Computed values

Ti₈O₂N₃ (C2/m, no. 12) | DFT-r2SCAN | volume: 11 Å³/atom
La3ErO6 (R-3) | DFT-r2SCAN | volume: 17 Å³/atom